Calculated properties

The reaction O-H* + ZnMe2 → O-ZnMe* + CH4 (first ligand exchange) on α-cristobalite SiO₂(101) with a single-silanol surface concentration of 4.9 × 10¹⁴ cm⁻² (simulation cell of area 1.63 nm²) was studied in r2SCAN+rVV10 (remark: charges from the smooth valence density), where its Bader partial charge q of the H reaction center in the transition state equals 0.46 e, its Bader partial charge q of the Zn reaction center in the transition state equals 1.01 e and its Bader partial charge q of the C reaction center in the transition state equals -0.42 e.